1. NaCsPH in P3m1, trigonal, germanium incorporated on the phosphorus sublattice (GeP), 11.1% Ge doping: PBEsol+D3 M_tot per cell 1 Bohr magnetons, maximum atom-resolved spin moment 0.136 Bohr magnetons
2. Al2Ga6NP7 in Cm, monoclinic, neutral native aluminum interstitial (Al_i), 48-atom host supercell: PBEsol (remark: doubtful) M_tot per cell 0.433 Bohr magnetons, maximum atom-resolved spin moment 0.031 Bohr magnetons
3. Bi2ZnF12, oxygen incorporated on the fluorine sublattice (OF) (site 2 of 6) in a sheet, 8.33% O doping: PBEsol M_tot per cell 1 Bohr magnetons
4. chalcopyrite SnZnAs2, manganese incorporated on the tin sublattice (MnSn), substituted fraction x = 1/10: PBEsol M_tot per cell 3 Bohr magnetons, maximum atom-resolved spin moment 3.087 Bohr magnetons